Computed values

With PBEsol, we obtain for tetragonal ordered CdS₀.₂Se₀.₈ (I4/mmm) a density of states within about 0.2 eV of the Fermi level of 0.276 states/eV per atom.
Calculations on rhombohedral ordered Ga₀.₄Sc₀.₆N (R3m) with MACE-MPA-0 (machine-learned potential) yield a volume of 13.5 Å³ per atom.